DFT results

Formula & Symmetry & Theory & Result \\
\hline
GaIn2B2N5 & Cm & r2SCAN & mean distance from In to its 4 nearest neighbours 2.131 Å \\
CdIn2GeSbAs3 & Cm & r2SCAN & mean distance from In to its 4 nearest neighbours 2.688 Å \\
In3GaTe2SeS & Cm & r2SCAN+D3(BJ) & mean distance from In to its 4 nearest neighbours 2.708 Å \\
ordered AgInSe$_{0.5}$S$_{1.5}$ & C2, monoclinic & HSE06 & mean distance from In to its 4 nearest neighbours 2.508 Å \\
ordered In$_{0.4}$Ga$_{0.6}$P$_{0.8}$Sb$_{0.2}$ & Cm, monoclinic & HSE06 & mean distance from In to its 4 nearest neighbours 2.551 Å; mean distance from Ga to its 4 nearest neighbours 2.469 Å \\
In5GaP4As2 & P1 & HSE06 & mean distance from In to its 4 nearest neighbours 2.581 Å \\